Computed values

Q: What does r2SCAN+rVV10 give for PbMgGeCl6 (P-31c)?
A: The Pb-site V_zz is 0.00 ×10²¹ V/m², the Mg-site V_zz is -0.007 ×10²¹ V/m², the asymmetry parameter of the electric field gradient at Mg is 0.00, the Mg quadrupolar coupling constant C_Q (absolute value) is 0.035 MHz, the frequency of the uppermost Mg NQR line is 0.011 MHz and the Ge-site V_zz is 0.79 ×10²¹ V/m².